[band alignment in G0W0 (on r²SCAN's bands)] Ca₃(BO₃)As (P6₃/mmc), (11-24) surface: E_vac − E_VBM at the G0W0 level = 3.87 eV, G0W0 electron affinity = 0.16 eV
[r²SCAN+rVV10] BiCuSe₂ (Pnma), (015) surface: surface energy σ = 0.43 J m⁻²